[r2SCAN meta-GGA] ZrNiCuZn [F-43m], Co substituting for Ni, 1 in 8: ΔE_sub = 0.4 eV
[GAM] TiZnIn2 [P4/mmm, no. 123], copper-for-zinc substitution, 1 in 8 (remark: doubtful: it includes the strain energy of another functional's geometry): ΔE_sub = -0.1 eV
[WC] TiGeO4 [P2_12_12, no. 18], gallium-for-germanium substitution, 1 in 8 (remark: doubtful: it includes the strain energy of another functional's geometry): ΔE_sub = 0.9 eV
[optB88-vdW] La3Pt3Ge [P-1, no. 2], antimony-for-germanium substitution, 1 in 4 (remark: doubtful: it includes the strain energy of another functional's geometry): ΔE_sub = -0.1 eV